We ran DFT-HSE06 on Rb<sub>2</sub>PbTeS (P2<sub>1</sub>/m, monoclinic) and found that its calculated band-gap energy is 1.68 eV. We ran r²SCAN+rVV10 on Rb<sub>2</sub>CuPS<sub>4</sub> (Fddd, orthorhombic) and found that its calculated band-gap energy is 1.77 eV. When As<sub>5</sub>Te<sub>7</sub>I (Cm, monoclinic) is calculated with DFT-HSE06, the calculated band-gap energy is 0.60 eV. When Ba<sub>3</sub>SnI<sub>2</sub> (C2/m, monoclinic) is calculated with r²SCAN+rVV10, the calculated band-gap energy is 0.17 eV. When RaTiTeO6 (P-31c) is calculated with DFT-HSE06, the calculated band-gap energy is 4.06 eV. When C<sub>12</sub>H<sub>18</sub>O<sub>4</sub> (P-1, triclinic) is calculated with DFT-HSE06, the calculated band-gap energy is 6.50 eV. When BaCrS<sub>3</sub> (Cm, monoclinic) is calculated with DFT-HSE06, the calculated band-gap energy is 0.00 eV. When LaY<sub>2</sub>Te<sub>4</sub> (Cmcm, orthorhombic) is calculated with DFT-HSE06, the calculated band-gap energy is 0.00 eV.